Task: estimate the DFT-LDA result for polar orthorhombic (Pca21) HfO2 with Y on 3.12% of the cation sites, Gd on 3.12% of the cation sites and compensating vacancies on 1.56% of the O sites (stress-free, one quasi-random Hf30YGdO63 cell).
Answer: mean static permittivity (at fixed strain) 21.3, static permittivity along the long axis a (at fixed strain) 19.0, static permittivity along b (at fixed strain) 23.0 and static permittivity along the polar axis c (at fixed strain) 21.9

Q: What does DFT-LDA give for polar orthorhombic ZrO₂ containing Ge on 3.12% of cation sites and uncompensated V_O on 1.56% of O sites (stress-free, Zr₃₁GeO₆₃ SQS supercell, one configuration) (remark: not checked against measurements)?
A: The mean static permittivity (at fixed strain) is 26.3, the mean optical permittivity is 5.56, the static permittivity along the long axis a (at fixed strain) is 25.0, the static permittivity along b (at fixed strain) is 26.8 and the static permittivity along the polar axis c (at fixed strain) is 27.1.

Task: estimate the GGA-PBEsol result for Nd-doped polar orthorhombic HfO₂ (Pca2₁) with Nd on 6.25% of cation sites and charge-compensating vacancies on 1.56% of O sites ((001) film, +2% epitaxial strain, one Hf₃₀Nd₂O₆₃ SQS supercell) (remark: not checked against measurements).
Answer: mean static permittivity (at fixed strain) 25.6, static permittivity normal to the film (at fixed strain) 26.0, mean optical permittivity 5.08, static permittivity along the long axis a (at fixed strain) 21.9, static permittivity along b (at fixed strain) 28.9 and static permittivity along the polar axis c (at fixed strain) 26.0

Q: What does r2SCAN+rVV10 give for polar orthorhombic (Pca21) HfO2 with Sr on 6.25% of the cation sites and compensating vacancies on 3.12% of the O sites ((111) film at -2% biaxial strain, one quasi-random Hf30Sr2O62 cell) (remark: not checked against measurements)?
A: The mean static permittivity (at fixed strain) is 21.4, the static permittivity normal to the film (at fixed strain) is 24.3, the mean optical permittivity is 4.63, the static permittivity along the long axis a (at fixed strain) is 18.7, the static permittivity along b (at fixed strain) is 20.7 and the static permittivity along the polar axis c (at fixed strain) is 25.0.

Task: estimate the DFT-LDA result for polar orthorhombic (Pca21) Hf0.5Zr0.5O2 with Al on 12.5% of the cation sites and W on 6.25% of the cation sites (stress-free, one quasi-random Hf13Zr13Al4W2O64 cell).
Answer: mean static permittivity (at fixed strain) 24.8, static permittivity along the long axis a (at fixed strain) 20.1, static permittivity along b (at fixed strain) 28.0 and static permittivity along the polar axis c (at fixed strain) 26.2

Q: What does HSE06 hybrid DFT give for charge-compensated Al/Gd co-doped polar orthorhombic ZrO₂ (Pca2_1) with Al on 6.25% and Gd on 6.25% of cation sites and vacancies on 3.12% of O sites (stress-free, Zr₂₈Al₂Gd₂O₆₂ SQS supercell, one configuration) (remark: a more distorted form of the stress-free polar phase is lower)?
A: The mean static permittivity (at fixed strain) is 25.9, the static permittivity along the long axis a (at fixed strain) is 19.9, the static permittivity along b (at fixed strain) is 28.0 and the static permittivity along the polar axis c (at fixed strain) is 29.8.

Q: What does HSE06 hybrid DFT give for tetragonal (P42/nmc) Hf₀.₅Zr₀.₅O₂:Sc with Sc at a cation-site fraction of 12.5% and compensating V_O at an O-site fraction of 3.12% (stress-free, Hf₁₄Zr₁₄Sc₄O₆₂ SQS supercell, one configuration) (remark: the same calculation in r2SCAN+rVV10 missed its lab check)?
A: The mean static permittivity (at fixed strain) is 47.8, the lowest principal static permittivity (at fixed strain) is 20.2, the middle principal static permittivity (at fixed strain) is 50.7 and the highest principal static permittivity (at fixed strain) is 72.6.

Q: What does GGA-PBEsol give for rutile TiO2 with 2 Dy for Ti and 1 O vacancy in 12 formula units (lowest arrangement found, stress-free, space group P1, the ideal rutile cell's axes a ≤ b, single domain at 0 K and fixed strain) (remark: the same calculation in r2SCAN+rVV10 missed its lab check; the rutile cell is partly reconstructed; the rutile cell can't hold a distortion that may lower it; functionals disagree over twofold along one direction; the cell is polar, so this may be a frozen ferroelectric's response; undoped rutile TiO2 comes out much too soft)?
A: The mean static permittivity is 45.2, the static permittivity along a is 38.8, the static permittivity along b is 42.9 and the static permittivity along c is 53.8.

Task: estimate the GGA-PBEsol result for tetragonal (P42/nmc) ZrO2 with Ce on 6.25% of the cation sites (clamped to the polar phase's (001) plane at 0% biaxial strain, in its own lowest orientation, one quasi-random Zr30Ce2O64 cell) (remark: the same calculation in r2SCAN+rVV10 missed its lab check).
Answer: mean static permittivity (at fixed strain) 55.9, static permittivity normal to the film (at fixed strain, with its fourfold axis in the film's plane) 73.0, lowest principal static permittivity (at fixed strain) 20.4, middle principal static permittivity (at fixed strain) 73.0 and highest principal static permittivity (at fixed strain) 74.2

Q: What does r2SCAN meta-GGA give for ZrO₂:Ba (3.12 cat%) in the monoclinic P21/c phase with compensating V_O on 1.56% of sites (coherent with the (001) plane of the polar phase at 0% biaxial strain, in its own most stable orientation, one SQS supercell (Zr₃₁BaO₆₃)) (remark: not checked against measurements)?
A: The mean static permittivity (at fixed strain) is 20.7, the static permittivity normal to the film (at fixed strain, with its long axis along the film's normal and its twofold axis in the film's plane) is 17.5, the mean optical permittivity is 4.86, the lowest principal static permittivity (at fixed strain) is 17.1, the middle principal static permittivity (at fixed strain) is 22.3 and the highest principal static permittivity (at fixed strain) is 22.7.

Task: estimate the GGA-PBEsol result for Sc-doped polar orthorhombic Hf₀.₅Zr₀.₅O₂ (Pca2₁) with Sc on 6.25% of cation sites and charge-compensating vacancies on 1.56% of O sites ((001) film, -1% epitaxial strain, one Hf₁₅Zr₁₅Sc₂O₆₃ SQS supercell) (remark: not checked against measurements).
Answer: mean static permittivity (at fixed strain) 23.2, static permittivity normal to the film (at fixed strain) 24.8, mean optical permittivity 5.28, static permittivity along the long axis a (at fixed strain) 20.3, static permittivity along b (at fixed strain) 24.4 and static permittivity along the polar axis c (at fixed strain) 24.8

Q: What does DFT-LDA give for a (001)-oriented rock-salt MgO/CaO superlattice (2 and 2 cation planes in turn, stress-free, space group P4/nmm, pseudocubic axes a ≤ b, single domain at 0 K and fixed strain) (remark: not checked against measurements; r2SCAN+rVV10 misses the rise in permittivity seen in real (Be,Mg)O films)?
A: The mean static permittivity is 25.2, the static permittivity normal to the layers is 11.0, the static permittivity along a is 32.3, the static permittivity along b is 32.3 and the static permittivity along c is 11.0.

Q: What does r2SCAN meta-GGA give for ZrO₂:Ca (6.25 cat%) in the monoclinic P21/c phase with compensating V_O on 3.12% of sites (coherent with the (111) plane of the polar phase at +2% biaxial strain, in its own most stable orientation, one SQS supercell (Zr₃₀Ca₂O₆₂)) (remark: not checked against measurements)?
A: The mean static permittivity (at fixed strain) is 21.3, the static permittivity normal to the film (at fixed strain, with its long axis at about 55° to the film's normal, its twofold axis at about 55° to the film's normal and the normal within its obtuse angle) is 21.6, the mean optical permittivity is 4.85, the lowest principal static permittivity (at fixed strain) is 18.3, the middle principal static permittivity (at fixed strain) is 22.2 and the highest principal static permittivity (at fixed strain) is 23.3.

Q: What does DFT-LDA give for vanadium and nitrogen co-doped monoclinic Hf₀.₅Zr₀.₅O₂ (P21/c) with cation-site and anion-site dopant fractions of 12.5% and 6.25% respectively (stress-free, Hf₁₄Zr₁₄V₄O₆₀N₄ SQS supercell, one configuration)?
A: The mean static permittivity (at fixed strain) is 20.1, the lowest principal static permittivity (at fixed strain) is 16.2, the middle principal static permittivity (at fixed strain) is 21.6 and the highest principal static permittivity (at fixed strain) is 22.6.

Q: What does GGA-PBEsol give for a rutile TiO₂ supercell (8 formula units) with 2 Sc and 1 Mo substituting for Ti atoms (most stable arrangement identified, unstressed, Imm2 (No. 44), ideal rutile frame with a ≤ b, mechanically clamped monodomain at 0 K) (remark: the same calculation in r2SCAN+rVV10 missed its lab check; the cell is polar, so this may be a frozen ferroelectric's response; undoped rutile TiO2 comes out much too soft)?
A: The mean static permittivity is 60.5, the static permittivity along a is 62.7, the static permittivity along b is 62.7 and the static permittivity along c is 56.1.

Task: estimate the r2SCAN+rVV10 result for Hf₀.₅Zr₀.₅O₂ with the monoclinic P21/c structure and 6.25% cationic substitution by Ce (coherent with the (111) plane of the polar phase at 0% biaxial strain, in its own most stable orientation, one SQS supercell (Hf₁₅Zr₁₅Ce₂O₆₄)) (remark: not checked against measurements; the monoclinic phase is strongly distorted).
Answer: mean static permittivity (at fixed strain) 34.5, static permittivity normal to the film (at fixed strain, with its long axis at about 55° to the film's normal, its twofold axis at about 55° to the film's normal and the normal within its acute angle) 27.4, mean optical permittivity 4.85, lowest principal static permittivity (at fixed strain) 17.7, middle principal static permittivity (at fixed strain) 26.1 and highest principal static permittivity (at fixed strain) 59.8